supported Co_6 cluster on bare RuO2(110), no chemical reaction with the support
functional: RPBE
remark: the same calculation in r2SCAN+rVV10 missed its lab check; the slab's magnetism may be an artefact
energy of the heaped or upright form less the flat-lying form: -0.08 eV

clean Ru(0001) surface, band of the rock of CH3 bonded to N (mixed with the skeletal bend at N bonded to two C and two Ru; Hf-N stretch of N bonded to two C and Hf; the 4th highest in wavenumber of 4 such; 2 modes per cell) at the reacting site after the step Hf(NMe2)4 → Hf(NMe2)3* + NMe2*, A_cell = 1.0 nm²
functional: PBEsol
remark: not checked against measurements; the product may have lower forms
infrared intensity per cell for polarization perpendicular to the surface: 4.0 km/mol

(101)-oriented alpha-cristobalite SiO2 with 4.9 Q3 Si-OH surface sites per nm², band of the Si-O stretch of OH bonded to Si (mixed with the bend of OH bonded to Si; motion of the slab's own bonds; 3 modes per cell) at the reacting site before the step O-H* + SiMe2(NMe2)2 → O-SiMe(NMe2)2* + CH4, A_cell = 1.6 nm²
functional: r2SCAN+rVV10
remark: such values missed their lab check in r2SCAN+rVV10
intensity-weighted centroid of the harmonic frequencies: 906 cm⁻¹
harmonic frequency ω of the deuterated analog (D for H): 904 cm⁻¹

hydrogenated a-SiCN containing 39 atom % H (Si36N22C28H54 supercell), reaction Si-H + HBr → Si-Br + H2 of one molecule with one Si-H bond, for one reaction site picked to give a low-energy transition state, where H bonded to 1 Si is displaced from Si bonded to 1 H, 1 N and 2 C, breaking a 1.5 Å bond
functional: r2SCAN+rVV10
remark: this method missed its lab check on reaction energies; the glass is a bond-switching model
reaction energy ΔE (from the isolated molecule and bare glass, byproduct released as gas, negative if favorable): -1.08 eV

low-density a-InGaZnO4 model with ρ = 5.24 g·cm⁻³, O atom (bonded to 2 Ga and 1 Zn at 1.82 to 1.94 Å), defect-free, melt-quenched sample 8
functional: HSE06 on r2SCAN geometries
remark: such values missed their lab check; a learned potential made the glass
¹⁷O QCC (C_Q): 6.31 MHz

the gas-phase dissociative ionization e⁻ + Pt(CO)2(PH3) → Pt(CO)2 + PH3⁺ + 2 e⁻
functional: PBE0-D3(BJ)//ωB97X-D3(BJ)
remark: not checked against measurements
E_th (thermochemical, 0 K): 10.72 eV

diamond (carbon), point defect Se(C), neutral, defect concentration 1 × 10²⁰ cm⁻³
functional: r2SCAN + T-matrix and Boltzmann transport
remark: this method missed its lab check
lattice thermal conductivity at room temperature with defect scattering from the mass difference only: 587 W/m·K
phonon thermal conductivity at room temperature with defect-induced force-constant changes but no mass difference: 451 W/m·K

wurtzite gallium(III) nitride (No. 186), point defect H(i), spin magnetic moments of 1 and 0 μB in charge states 0 and -1, respectively
functional: r2SCAN
remark: one charge is never the lowest (negative U); such barriers missed their lab check, and real ones can be far lower
classical barrier for electron capture at charge state 0 (configuration-coordinate diagram): 0.00 eV
nonradiative electron capture barrier in the Marcus approximation, charge state 0 before capture: 0.00 eV
Marcus hole-capture barrier, q = -1: 0.12 eV

amorphous ternary oxide containing gallium and zinc in a mole ratio of 1 to 2, O atom (bonded to 4 Zn; 3.12 Å from the defect) at interstitial H (charge -1; as H on metal; nearest metals Zn at 1.7 Å, Zn at 1.7 Å, Zn at 2.6 Å, Ga at 2.6 Å and Zn at 3.4 Å)
functional: r2SCAN
remark: not checked against measurements; a learned potential made the glass; usually not the lowest form at this charge; without the cell's charged background, about 0.2 eV higher per unit of positive charge; with the core hole its sign may differ
initial-state O 1s core-level binding energy shift relative to the O average in the defect-free film: 0.20 eV
initial-state oxygen 1s core-electron binding energy minus that of the same atom without the defect: -0.11 eV

In-Ga-Zn oxide (amorphous, 1:2:1 metal atomic ratio), Ga atom (bonded to 4 O at 1.83 to 1.88 Å) (the lower in coupling of 2 such), defect-free, melt-quenched sample 2
functional: LAK on r2SCAN geometries
remark: such values missed their lab check; a learned potential made the glass
⁷¹Ga NMR quadrupolar coupling parameter C_Q: 7.5 MHz

addition MoO2Br2(g) + HCHO(g) → Mo(HCOO)(OH)Br2(g)
functional: transition-state theory with Eckart tunneling on PBE0-D3(BJ)//ωB97X-D3(BJ)
remark: not checked against measurements; needs a change of spin, so may be far slower; may be far slower at low pressure
log10 of the high-pressure rate constant k_∞ (cm³ molecule⁻¹ s⁻¹) on the singlet potential energy surface at T = 100 °C: -40.1
log10 of the high-pressure rate constant k_∞ (cm³ molecule⁻¹ s⁻¹) on the singlet potential energy surface at T = 200 °C: -35.3
log10 of the high-pressure rate constant k_∞ (cm³ molecule⁻¹ s⁻¹) on the singlet potential energy surface at T = 300 °C: -31.9
log10 of the high-pressure rate constant k_∞ (cm³ molecule⁻¹ s⁻¹) on the singlet potential energy surface at T = 400 °C: -29.5

H-covered GaP(001)-2×2, reaction GaCH3(g) + H* → GaH(CH3)* (insertion in a surface bond) at a surface P atom, one H on each dimer, 1.18 nm² cell
functional: transition-state theory on ωB97M-V//r2SCAN+rVV10
remark: not checked against measurements
log₁₀ of the rate of crossing the barrier from the gas, per free site, in s⁻¹, at p = 1 Torr and T = 400 °C: -0.2
log₁₀ of the rate of crossing the barrier from the gas, per free site, in s⁻¹, at p = 1 Torr and T = 550 °C: 0.3
log₁₀ of the rate of crossing the barrier from the gas, per free site, in s⁻¹, at p = 1 Torr and T = 700 °C: 0.7
common logarithm of the rate constant in s⁻¹ for the adsorbed reactant to cross the barrier at 400 °C: 7.2
common logarithm of the rate constant in s⁻¹ for the adsorbed reactant to cross the barrier at 550 °C: 8.2
common logarithm of the rate constant in s⁻¹ for the adsorbed reactant to cross the barrier at 700 °C: 8.9

splitting of chemisorbed CH2CN into adsorbed CHCN and a hydrogen adatom on Al-terminated RuAl(100)
functional: r2SCAN+rVV10//rev-vdW-DF2
remark: not checked against measurements
ΔE of reaction with adsorbates at infinite separation: 0.63 eV

electron-impact ion-pair formation from gas-phase SeHI giving SeI⁺ and H⁻
functional: ωB97M-V//ωB97X-D3(BJ)
remark: not checked against measurements
E_th (thermochemical, 0 K): 11.00 eV

acetic acid adsorbed on fluorinated bixbyite In2O3(111), with 3.4 bridging F per nm², intact molecule, surface coverage 0.56 nm^-2
functional: rev-vdW-DF2//r2SCAN+rVV10
remark: not checked against measurements
E_ad (negative values indicate attraction to the surface): -1.36 eV

the gas-phase reaction Zn(vinyl)2 → ZnH(vinyl) + C2H2
functional: transition-state theory on ωB97M-V//PBE0-D3(BJ)
remark: not checked against measurements
log10 of the high-pressure-limit rate constant in s⁻¹ at 200 °C: -13.1
log10 of the high-pressure-limit rate constant in s⁻¹ at 300 °C: -8.5
log10 of the high-pressure-limit rate constant in s⁻¹ at 400 °C: -5.2